Computed values

At the r2SCAN+rVV10 level, trigonal SrPdTeO6 (No. 149) shows a compression modulus of 109 GPa.
According to r2SCAN+rVV10, trigonal Cs3YV2O8 (No. 164) has a compression modulus of 55 GPa.
At the DFT (r2SCAN) level, trigonal Ba3SrNb2O9 (No. 150) shows a compression modulus of 95 GPa.
According to DFT (r2SCAN), Hf3GeO8 (I-42m) has a compression modulus of 229 GPa.
According to DFT (PBE), hexagonal Hf5GeC4 (No. 194) has a compression modulus of 193 GPa.
According to DFT (PBE), zinc-blende NaCl has a compression modulus of 17 GPa. As measured, NaCl (Fm-3m) has a bulk modulus of 24 GPa (300 K).
According to r2SCAN+rVV10, monoclinic NaPd2AlO6 (No. 5) has a compression modulus of 71 GPa.
At the DFT (r2SCAN) level, tetragonal NaBF4 (No. 121) shows a compression modulus of 30 GPa.
According to DFT (r2SCAN), rhombohedral CsCd4As3 (No. 166) has a compression modulus of 39 GPa.
At the r2SCAN+rVV10 level, rock-salt HgS (Fm-3m) shows a compression modulus of 83 GPa. When HgS (cinnabar) is measured, the bulk modulus is 19.4 GPa (isothermal, powder XRD).
At the DFT (r2SCAN) level, rhombohedral Y2NiIr6 (No. 166) shows a compression modulus of 227 GPa.
According to r2SCAN+rVV10, Tl3SbTeSe2 (P21) has a compression modulus of 23 GPa.